First-principles data

According to PBE+D3(BJ), W3ZrS3Se5 [P3m1] has a cell volume per atom of 19.9 Å³ per atom.
At the GFN1-xTB (tight binding) level, InGa4AlP6 [Cm] (+1.5% biaxial strain in the (100) plane) shows a cell volume per atom of 23.2 Å³ per atom.
At the GGA-PBE level, SiGe [P-3m1] (+2.4% biaxial strain in the (11-20) plane) shows a cell volume per atom of 22.9 Å³ per atom.
At the GGA-PBE level, Sr2TiRuO6 [P4/mmm] (at 2 GPa) shows a cell volume per atom of 12.1 Å³ per atom.
At the GGA-PBE level, Nb2VN3 [Cm] (+1% uniaxial strain along [001]) shows a cell volume per atom of 10.3 Å³ per atom.
According to GGA-PBE, InBC [P-6m2] has a cell volume per atom of 12.5 Å³ per atom.
According to GGA-PBEsol, MnFe2PtPd8 [Pmm2] has a cell volume per atom of 14.1 Å³ per atom.
According to MACE-MPA-0 (machine-learned potential), Sr2HfTiO6 [Amm2] has a cell volume per atom of 13.4 Å³ per atom.